Computed values

Task: estimate the GAM result for a neutral Au vacancy (site 2 of 3) in InAu8 in C2/m (27-atom cell, In-rich growth conditions) (remark: doubtful: it includes the strain energy of another functional's geometry).
Answer: energy of formation 0.17 eV

Task: estimate the hybrid DFT (HSE06) result for a neutral Al vacancy (next to 2 Al and 10 Ni) in Al3Ni7 in C2/m (30-atom cell, Ni-rich growth conditions) (remark: doubtful: it includes the strain energy of another functional's geometry).
Answer: energy of formation 2.13 eV

Task: estimate the DFT-PBEsol result for neutral antisite Zn on the Mg sublattice (next to 8 Mg and 2 Zn) in ZnMg11Ba in P-1 (26-atom simulation cell, with respect to the elemental phases).
Answer: energy of formation -0.11 eV

Task: estimate the BEEF-vdW result for a neutral Zn vacancy (site 2 of 3) in MgCu4Zn3 in P4/mmm (32-atom cell, from the pure elements) (remark: doubtful: it includes the strain energy of another functional's geometry).
Answer: energy of formation 1.39 eV

Task: estimate the r2SCAN+rVV10+SOC result for the neutral C interstitial in NiMoSrP2 in I-4m2 (25-atom simulation cell, with respect to the elemental phases) (remark: doubtful: it includes the strain energy of another functional's geometry).
Answer: energy of formation 1.05 eV

Q: What does DFT-PBEsol give for a neutral Zn vacancy in ZnBeTe2 in P-4m2 (32-atom simulation cell, with respect to the elemental phases)?
A: The energy of formation is 2.14 eV.

Task: estimate the DFT-PBEsol result for a neutral Y vacancy in rocksalt YSe (32-atom cell, Se-rich growth conditions).
Answer: energy of formation -2.75 eV

Q: What does DFT-PBEsol give for a neutral Al self-interstitial in Al7P5As2 in R3m (56-atom simulation cell, with respect to the elemental phases) (remark: doubtful)?
A: The energy of formation is 3.22 eV.